DFT results

BaSrAgBi (F-43m) / LDA / shear modulus (Hill average) 19.99 GPa / Young's modulus (Hill average) 50.94 GPa / elastic constant C11 66.31 GPa / elastic constant C12 23.22 GPa / elastic constant C44 19.02 GPa / Poisson's ratio (Hill average) 0.274
CrFe<sub>3</sub> (#223) / GGA-PBEsol (remark: doubtful) / density of states within about 0.2 eV of the Fermi level 0.832 states/eV per atom / spin polarisation near the Fermi level -34.02 % / shear modulus (Hill average) 117.3 GPa / Young's modulus (Hill average) 295.1 GPa / elastic constant C11 447.4 GPa / elastic constant C12 80.61 GPa
SnSc6Te10 (R-3m), +3% biaxial strain in the (0001) plane, other dimensions held / HSE06+D3 (remark: doubtful: two programs disagree under rVV10) / energy relative to the unstrained cell 14.26 meV/atom
In2PbCl2Br2 (C2/m) / r2SCAN+rVV10 / volume 32.8 Å³/atom
ordered Sn<sub>0.5</sub>Ge<sub>0.5</sub> (#38) / LDA / density of states within about 0.2 eV of the Fermi level 0.371 states/eV per atom
V3MoC4 (P4/mmm) / r²SCAN / volume 9.3 Å³/atom
Al3AsSb2 (Cm) / GGA-PBEsol / density of states within about 0.2 eV of the Fermi level 0.479 states/eV per atom
Ge3Se4 (Pbam) / GGA-PBEsol / density of states within about 0.4 eV of the Fermi level 0.397 states/eV per atom
KPZn (#187) / HSE / density 3.023 g/cm³ / mean distance to the nearest neighbour 2.736 Å / lattice constant a 4.082 Å / lattice constant c 5.156 Å / mean distance from the K site to its 12 nearest neighbours 3.493 Å
CuFe<sub>2</sub>Ru<sub>9</sub> (#123), under biaxial strain of +1.5% in the (001) plane, other dimensions fixed / r²SCAN (remark: doubtful) / theoretical band gap 0.00 eV
Ag<sub>2</sub>BePbS<sub>4</sub> (#121) / vdW-DF3-opt2 / theoretical band gap 0.00 eV
BaAgTeF (P4/nmm) / SevenNet-l3i5 (machine-learned potential) / formation energy -2.01 eV/atom